DFT results

With HSE06+D3, we obtain for Cu2BaO4 (space group I41/a, #88) a magnetic moment of 0.0 μB per atom.